| Compound | Symmetry | Case | Theory | Remark | Result | observed |
|---|---|---|---|---|---|---|
| MoSi2-type PdTi$_2$ | - | - | PET-OMAD-S (machine-learned potential) | - | lowest optical phonon at the zone centre (negative if imaginary) 157.1 cm⁻¹ | - |
| ordered YHfGe$_{0.5}$Si$_{0.5}$ | P4mm | on the lattice of Y2Ti2GeSi | DFT-HSE06 | - | calculated band gap 0.00 eV | - |
| Sc3TlC | Pm-3m | - | LAK | - | volume 19.3 Å³/atom | - |
| AgAl$_2$Cu$_2$ | P3m1 | - | DFT-PBEsol | - | lowest optical phonon at the zone centre (negative if imaginary) 100.1 cm⁻¹ | - |
| B1 CdSe | - | +2.4% biaxial strain in the (110) plane | DFT-r2SCAN | without LO-TO splitting | highest zone-center phonon frequency 91 cm-1 | unstrained CdSe (wurtzite, P63mc): zone-centre TO phonon 172 cm⁻¹ (E1 (E perpendicular to c)) |
| C$_3$NbSiW | P3m1 | -1.6% biaxial strain in the (10-10) plane | DFT-PBEsol | - | lowest optical phonon at the zone centre (negative if imaginary) 77.95 cm⁻¹ | - |
| AgBiMg | P4/nmm | - | r2SCAN+rVV10 | - | density of states within about 0.2 eV of the Fermi level 0.141 states/eV per atom | - |
| AgLuSe$_3$Sr | Cmcm | - | DFT (LDA) | - | calculated smallest direct gap 1.498 eV | - |
| CuGa$_3$Sr$_2$ | P$\bar{6}$m2 | - | MS2 | - | density of states within about 0.2 eV of the Fermi level 0.684 states/eV per atom | - |
| Ge$_2$O$_7$Ti$_2$ | C2/m | on the lattice of Ti2Si2O7 | PBEsol+SOC | - | density of states within about 0.4 eV of the Fermi level 0.466 states/eV per atom; largest spin moment on one atom 0.829 μB; largest orbital moment on one atom, in size 0.015 μB | - |
| As$_3$B$_2$Ga$_2$N | Cm | - | DFT-r2SCAN | - | formation energy 0.06 eV/atom | - |
| AlBaGeZn$_2$ | I4mm | on the lattice of BaZn2GeSi | DFT-PBEsol | - | phonon-limited resistivity at 300 K 24.0 μΩ cm | - |